Calculated properties

ZrHf₃Se₈, freestanding sheet; rev-vdW-DF2; formation energy: -1.3 eV/atom
W₄S₃Te₅ (space group Pm, no. 6); rev-vdW-DF2; formation energy: -0.3 eV/atom
tetragonal SnO; optB86b-vdW (remark: doubtful: it includes the strain energy of another functional's geometry); formation energy: -1.5 eV/atom; vs observed: formation enthalpy -280.7 kJ/mol (298 K)
ZrHf₃La₄O₁₄ (space group R-3m, no. 166); revPBE (remark: doubtful: it includes the strain energy of another functional's geometry); formation energy: -3.6 eV/atom
MoZrLiNaO₆ (space group R3, no. 146); PBEsol; formation energy: -2.5 eV/atom
W2MoGeSi5 (space group Fmm2); LDA; formation energy: -0.4 eV/atom
SnSrS₃ (space group Pnma, no. 62); PBEsol; formation energy: -1.2 eV/atom
Sn₃SiGeC₃ (space group P3m1, no. 156), freestanding sheet, 1L; rev-vdW-DF2; formation energy: 0.5 eV/atom